At the r2SCAN on r2SCAN+rVV10 geometries level, an O atom (in C4H10O3P; bonded to P, and to Ti of the surface; one of 2 alike) of reacted BuPO3H2 (split into C4H10O3P (on Ti) and H (on Ti)) on clean TiN(100) slab (coverage = 0.56/nm2) (remark: other products may be lower) shows a Bader effective charge of oxygen in the ground state of -1.47 e, a Q<sub>Bader</sub> of O (final state, incl. core-hole charge) of -0.86 e and an increase in the adsorbate's Bader electron population with the core hole (an overestimate of the charge transfer) of 0.33. At the r2SCAN level, N on O's site next to Ti on Hf's site in HfZrO4 (space group Pc) (polar orthorhombic phase, Hf and Zr in alternate (001) planes, charge +3, on the O site with 2 Hf at 2.04 to 2.13 Å and 1 Zr at 2.17 Å) shows a mean Bader charge per atom for 3 O atoms lying 3.1 Å from the defect center of -1.30 e, a mean Bader charge per atom for 2 O atoms lying 3.2 Å from the defect center of -1.33 e, a Bader charge of one O atom 3.4 Å from the defect center of -1.34 e, a mean Bader charge per atom for 2 O atoms lying 3.5 Å from the defect center of -1.33 e and a Bader charge of one O atom 4.8 Å from the defect center of -1.32 e. According to r2SCAN on r2SCAN+rVV10 geometries, a surface O atom (bonded to 2 H and Zn; donating an H bond to O; 0.6 Å above the adsorbate-free surface's top heavy atom) beside reacted TaCl5 (split into Cl4Ta (on O and Zn) and Cl (on Zn)) on hydroxylated wurtzite ZnO(0001), with 5.6 bridging OH per nm² (coverage 0.92 per nm²) (remark: the slab has an unscreened polarization field; other products may be lower) has a Bader effective charge of oxygen in the ground state of -1.28 e and a Q<sub>Bader</sub> of O (final state, incl. core-hole charge) of -0.87 e. According to r2SCAN, the C–Ti complex (C<sub>O</sub>–Ti<sub>Hf</sub>) in m-hafnium oxide (charge state +2, at the O site coordinated by 3 Hf at 2.04–2.14 Å) has a Bader charge of one O atom 1.7 Å from the defect center of -1.21 e, a Bader charge of one O atom 1.8 Å from the defect center of -1.20 e, a Bader charge of one O atom 2.3 Å from the defect center of -1.33 e, a Bader charge of one O atom 2.6 Å from the defect center of -1.32 e, a Bader charge of one Hf atom 2.8 Å from the defect center of 2.63 e and a Bader charge of one O atom 2.9 Å from the defect center of -1.31 e. At the r2SCAN on r2SCAN+rVV10 geometries level, an O atom (in H3O2Si; bonded to O and Si) of the adsorbed product of the step O-SiH3* + H2O2 → O-SiH2(OOH)* + H2 (earlier: SiH3(NiPr2) binds at O-H and loses NiPr2 as HNiPr2) on α-cristobalite SiO2(101) with 4.9 single silanols per nm² (coverage 0.61 per nm²) (remark: the product may have lower forms; less sure, as electrons probably drifted into a level that the hole pulls down) shows a Q<sub>Bader</sub> of O (final state, incl. core-hole charge) of -0.41 e and an increase in the adsorbate's Bader electron population with the core hole (an overestimate of the charge transfer) of 0.14. At the r2SCAN level, Hf on La's site next to a vacancy of La in hexagonal La2O3 (space group P-3m1) (charge -2, on the O site with 4 La at 2.37 to 2.45 Å, atom: O with 1 Hf at 2.09 Å and 3 La at 2.48 to 2.72 Å, 2.1 Å from the defect) shows a ground-state partial charge on oxygen from Bader analysis of -1.39 e and a defect-induced change in the Bader charge on oxygen of 0.05 e. According to r2SCAN on r2SCAN+rVV10 geometries, an O atom (bonded to H and C; donating an H bond to O) of intact adsorbed acetylacetone (enol) on bare Si(111), with adatoms and rest atoms (2×2) (coverage = 0.65/nm2) (remark: the real surface's full reconstruction is left out; at best metastable, as a reacted form is lower) has a Bader effective charge of oxygen in the ground state of -1.20 e, a Q<sub>Bader</sub> of O (final state, incl. core-hole charge) of -0.77 e and an increase in the adsorbate's Bader electron population with the core hole (an overestimate of the charge transfer) of 0.31. At the r2SCAN level, an O atom (bonded to 1 Ti at 1.92 Å and 2 Zr at 2.00 to 2.06 Å; 2.5 Å from the defect's centre; 1.9 Å into the orthorhombic Hf0.5Zr0.5O2 from the electrode's outer plane that the polarization points away from) at interstitial N (1.4 Å outside the electrode's outer plane that the polarization points away from) in a stack of orthorhombic Hf0.5Zr0.5O2 between TiN(111) electrodes with 5.6 more O per nm² (remark: one small model of the interface; the oxide has a head-to-head domain wall; includes a wider rearrangement of the stack; atoms move off their sites) shows a Bader atomic charge Q<sub>B</sub>(O) in the electronic ground state of -1.26 e and a change in the atom's electron count on creating its core hole, for bands within about 1 eV of the Fermi level of -0.01. According to r2SCAN on r2SCAN+rVV10 geometries, an O atom (bonded to C and Si, and to Zr of the surface) of intact adsorbed SiMe3(OMe) on bare monoclinic-phase ZrO<sub>2</sub> (-111) substrate (coverage = 0.75/nm2) (remark: at best metastable, as a reacted form is lower) has a Bader effective charge of oxygen in the ground state of -1.39 e, a Q<sub>Bader</sub> of O (final state, incl. core-hole charge) of -0.81 e and an increase in the adsorbate's Bader electron population with the core hole (an overestimate of the charge transfer) of 0.12. According to r2SCAN, the O–Sn complex (O<sub>As</sub>–Sn<sub>Ga</sub>) in gallium arsenide (charge 0, atom: O with 3 Ga at 2.00 Å, part of the defect) has a ground-state partial charge on oxygen from Bader analysis of -1.18 e. At the r2SCAN level, the B–H complex (B<sub>Be</sub>–H<sub>i</sub>) in wurtzite beryllium oxide (charge state -2) shows a Bader charge of one O atom 4.2 Å from the defect center of -1.69 e. According to r2SCAN, the N–Y complex (N<sub>O</sub>–Y<sub>Al</sub>) in α-alumina (space group R-3c, rhombohedral) (charge state +1) has a Bader charge of one O atom 3.2 Å from the defect center of -1.66 e, a Bader charge of one O atom 3.3 Å from the defect center of -1.62 e, a Bader charge of one O atom 3.4 Å from the defect center of -1.67 e, a Bader charge of one Al atom 3.7 Å from the defect center of 2.51 e, a Bader charge of one O atom 3.9 Å from the defect center of -1.67 e and a mean Bader charge per atom for 2 O atoms lying 4.1 Å from the defect center of -1.68 e.